Simulation summary

Compound & Space group & Functional & Result \\
\hline
Ta2SnSrO7 & I-4m2 & r2SCAN meta-GGA & average QTAIM charge of Sr 1.64 e; average QTAIM charge of Sn 1.50 e; average QTAIM charge of Ta 3.03 e; average QTAIM charge of O -1.32 e \\
CuCeNTe & P4/nmm & r2SCAN meta-GGA & average QTAIM charge of Ce 1.96 e; average QTAIM charge of Cu 0.23 e; average QTAIM charge of N -1.45 e; average QTAIM charge of Te -0.75 e \\
NpGaInCl6 & P42nm & r2SCAN+U & average QTAIM charge of In 0.85 e; average QTAIM charge of Ga 0.79 e; average QTAIM charge of Np 2.35 e; average QTAIM charge of Cl -0.67 e \\
In2PdYb & Cmcm & r2SCAN meta-GGA & average QTAIM charge of Yb 1.37 e; average QTAIM charge of Pd -1.15 e; average QTAIM charge of In -0.11 e \\
SiAs2 & Pnma & r2SCAN+rVV10 & average QTAIM charge of Si 1.04 e; average QTAIM charge of As -0.52 e \\
C16H12N2OS & P-1 & r2SCAN+rVV10 & average QTAIM charge of C 0.16 e; average QTAIM charge of H 0.08 e; average QTAIM charge of O -1.25 e; average QTAIM charge of N -1.28 e; average QTAIM charge of S 0.19 e \\
CmSbSe & P4/nmm & r2SCAN+rVV10 & average QTAIM charge on Cm 1.66 e; average QTAIM charge of Sb -0.46 e; average QTAIM charge of Se -1.20 e \\
Sn3Pt4RhLa2 & P-4m2 & r2SCAN meta-GGA & average QTAIM charge of La 1.60 e; average QTAIM charge of Rh -0.46 e; average QTAIM charge of Pt -1.05 e; average QTAIM charge of Sn 0.49 e \\
YSb3S6 & P21/m & r2SCAN+rVV10 & average QTAIM charge of Y 2.02 e; average QTAIM charge of Sb 1.27 e; average QTAIM charge of S -0.97 e \\
Mn2VNb & Fm-3m & r2SCAN meta-GGA & average QTAIM charge of Nb 0.48 e; average QTAIM charge of V 0.63 e; average QTAIM charge of Mn -0.56 e \\
C12H15N7O2 & P21/m & r2SCAN+rVV10 & average QTAIM charge of C 0.78 e; average QTAIM charge of H 0.15 e; average QTAIM charge of O -1.25 e; average QTAIM charge of N -1.32 e \\
CoTbH6 & R-3m & r2SCAN meta-GGA & average QTAIM charge of Tb 2.04 e; average QTAIM charge of Co 0.30 e; average QTAIM charge of H -0.39 e \\
Li8Mn2Pa2O11 & P1 & r2SCAN+U & average QTAIM charge of Li 0.89 e; average QTAIM charge of Mn 1.49 e; average QTAIM charge of Pa 2.85 e; average QTAIM charge of O -1.44 e \\
Os2Sm & P63/mmc & r2SCAN meta-GGA & average QTAIM charge of Sm 1.50 e; average QTAIM charge of Os -0.75 e \\
Sn5La & Immm & r2SCAN meta-GGA & average QTAIM charge of La 1.44 e; average QTAIM charge of Sn -0.29 e \\
Ca3MgO4 & P4/mmm & r2SCAN meta-GGA & average QTAIM charge of Ca 1.51 e; average QTAIM charge of Mg 1.74 e; average QTAIM charge of O -1.57 e \\
Zn2Ru4FeGe & P4/mmm & r2SCAN meta-GGA & average QTAIM charge of Fe 0.56 e; average QTAIM charge of Ru -0.40 e; average QTAIM charge of Zn 0.37 e; average QTAIM charge of Ge 0.31 e \\
Sb3O4F & P21/c & r2SCAN meta-GGA & average QTAIM charge of Sb 1.99 e; average QTAIM charge of O -1.29 e; average QTAIM charge of F -0.80 e \\
Mg2SnO4 & Pbam & r2SCAN meta-GGA & average QTAIM charge of Mg 1.75 e; average QTAIM charge of Sn 2.55 e; average QTAIM charge of O -1.51 e \\
Co4Mn3V & I4/mmm & r2SCAN meta-GGA & average QTAIM charge of V 1.04 e; average QTAIM charge of Mn 0.43 e; average QTAIM charge of Co -0.58 e \\
CuAg2F4 & Cmmm & r2SCAN+U & average QTAIM charge of Ag 0.78 e; average QTAIM charge of Cu 1.42 e; average QTAIM charge of F -0.74 e \\
AcHI & R-3m & r2SCAN+rVV10 & average QTAIM charge of Ac 1.54 e; average QTAIM charge of H -0.82 e; average QTAIM charge of I -0.71 e \\
Rh3EuGe7 & R-3c & r2SCAN meta-GGA & average QTAIM charge of Eu 1.41 e; average QTAIM charge of Rh -0.68 e; average QTAIM charge of Ge 0.09 e \\
Ta2AlO6 & P42/mnm & r2SCAN meta-GGA & average QTAIM charge of Al 2.60 e; average QTAIM charge of Ta 2.85 e; average QTAIM charge of O -1.38 e \\